DFT results

We ran HSE on CaV$_2$Ga$_4$ (I4/mmm, tetragonal) and found that its density of states N(E) averaged over approximately E$_F$ ± 0.2 eV is 0.310 states/eV per atom.

We ran r²SCAN on Co$_{Ni}$ in half-Heusler TiNiSb (1 in every 8 substituted) and found that its density of states N(E) averaged over approximately E$_F$ ± 0.4 eV is 1.100 states/eV per atom.